r²SCAN predicts that Fe4LuGe2 [Pnnm, orthorhombic] has a formation energy of -0.3 eV atom⁻¹.
r²SCAN gives barium tetraborate (BaB4O7) [Pmn21, orthorhombic] a formation energy of -2.8 eV atom⁻¹.
VASP (PBE) gives the NV defect (q = −1) in 3C-SiC with one Sn atom in a back position and strain components of −0.5%, −0.5% and −0.5% an axial zero-field splitting (ZFS) constant D of 1565 MHz, an isotropic hyperfine coupling of ¹³C at C1 of 64.3 MHz and a carbon-13 dipolar hyperfine constant b at the C1 site of 21.1 MHz.
r²SCAN+D4 gives TeOBr2 [P21/m, monoclinic] a crystallographic density Dx of 4.84 g/cm3.
VASP (PBEsol with hybrid band edges) predicts that cubic-phase BN containing 10^18 Be atoms/cm³ after growth at 900 °C with anion share 0 has a log10 of the solubility limit in cm⁻³ of 13.73.
r²SCAN predicts that AcGdLa2O6 [Pm, monoclinic] has a crystallographic density Dx of 7.69 g/cm3, an energy relative to the most stable decomposition products of 24 meV per atom and a cohesive energy of 6.89 eV atom⁻¹.
GGA-PBEsol gives the Lu3Si5/Si interface at a doping concentration of 2 × 10²⁰ cm⁻³ an ideal work of adhesion of 2.77 J/m².
r²SCAN+rVV10 predicts that Ag3I2Cl [Cmcm] has a formation energy of -0.4 eV atom⁻¹.
r²SCAN gives a (001) slab of ThNdP3Se [P2/m, monoclinic] (remark: 4f levels left out) a valence band maximum below the vacuum level of 5.4 eV.
r²SCAN predicts that Pt9Ir2Hf5 [C2/m, monoclinic] has a total magnetic moment per atom of 0.0 Bohr magnetons per atom.
GGA-PBEsol gives the cation-first MgCdSe2/In4PAs3 interface with In4PAs3 under +0.5% strain a magnitude of the barrier strain of 0.922 %.
r²SCAN gives ScTi10As12 [P3m1] a formation energy of -1.0 eV atom⁻¹.